First-principles data

Zr4MgSiC2 (P-6m2) by SevenNet-0 (machine-learned potential) → lowest q = 0 optical phonon frequency ν_opt (minus sign if imaginary) 55.71 cm⁻¹
HfAgZn2 (F-43m) by DFT-r2SCAN → electron-phonon coupling constant λ 0.484, electron mean free path at 300 K 6.135 nm
Ca2ZnSnN (P4/mmm) by DFT-PBEsol (remark: without LO-TO splitting) → highest optical phonon frequency at Γ 670 cm⁻¹
TiCuZnAl (Pmmm) by DFT (LDA) (remark: without LO-TO splitting) → highest optical phonon frequency at Γ 387 cm⁻¹
Pb3Sn2SeTe4 (R3m) by DFT-PBEsol → GH 29.22 GPa, isotropic Young's modulus in the Voigt–Reuss–Hill (VRH) scheme 72.67 GPa, elastic modulus C11 84.80 GPa, elastic modulus C12 20.84 GPa, elastic modulus C13 36.32 GPa
YInSe3 (P2_1/m) by DFT-r2SCAN (remark: without LO-TO splitting) → highest optical phonon frequency at Γ 257 cm⁻¹
ordered Ta0.5Nb0.5Pt4 (P4/m) by PET-OMAD-S (machine-learned potential) → heat of formation -0.6 eV atom⁻¹
FeCo2AlC (P4/mmm), +2% biaxial strain in the (100) plane, other dimensions held by MACE-MPA-0 (machine-learned potential) → E_strain 12.11 meV per atom, average in-plane stress (tensile positive) 8.862 GPa